| Crystal | System | Method | Largest shift of a host atom [Å] |
|---|---|---|---|
| 1T-titanium diselenide | Se_i^{0} center, supercell size: 27 atoms | PBE+D3(BJ) | 0.379 |